formula, case, theory, remark, ⁷¹Ga QCC (C_Q) [MHz]
a-InGaZnO4 (cooling rate 270 K/ps), "Ga atom (bonded to 4 O at 1.81 to 1.94 Å), defect-free, quenched sample 3", HSE06 on r2SCAN geometries, such values missed their lab check; a learned potential made the glass, 23.5